With r2SCAN+rVV10, we obtain for CsZn3I7 in P3m1 a formation energy from the elements of -0.9 eV per atom.
Calculations on Bi12Te17 in C2/m (no spin) with r2SCAN+rVV10 yield a formation energy from the elements of -0.2 eV per atom.
Calculations on Cd2ZnBeTe4 in Pc with PBEsol yield a formation energy from the elements of -0.4 eV per atom.
With r2SCAN+rVV10, we obtain for LiAl6Sb6I in Pmn21 a formation energy from the elements of -0.4 eV per atom.
With HSEsol, we obtain for BiTeOF7 in P-1 a formation energy from the elements of -2.1 eV per atom.
Calculations on AgAuSe in C2/m with r2SCAN yield a formation energy from the elements of -0.1 eV per atom.
Calculations on LaCoAl2 in Cmcm with PBEsol yield a formation energy from the elements of -0.5 eV per atom.
Calculations on ScZr3O4 in Pm-3m with r2SCAN yield a formation energy from the elements of -2.6 eV per atom.